Compound, Case, Method, Remark, Ordinary weak-field Hall coefficient at 295 K (negative if electron-like) (field along a) [×10⁻¹⁰ m³/C], Ordinary weak-field Hall coefficient at 295 K (negative if electron-like) (field along c) [×10⁻¹⁰ m³/C], Ordinary weak-field Hall coefficient at 295 K (negative if electron-like) (averaged over directions) [×10⁻¹⁰ m³/C]
AlB2-type niobium diboride, r2SCAN-relaxed structure, r²SCAN + Boltzmann transport with a constant mean free path, this method missed its lab check, -1.43, -0.747, -1.21